r²SCAN+rVV10 run on cubic BiPtMg (No. 216) finished: flat-surface solar absorptance = 45 %, ratio of the two largest principal plasma energies (smaller/larger) = 1
HSE06 run on Cs3PdClF4 (Cmcm) finished: theoretical direct band gap = 4.15 eV
r²SCAN+rVV10, from the Fermi surface run on monoclinic BiLuLaO2 (No. 12) finished: average unscreened plasma frequency = 4.36 eV
r2SCAN run on tetragonal Al2GaRu2 (No. 107) finished: net spin moment = 0.00 μB/atom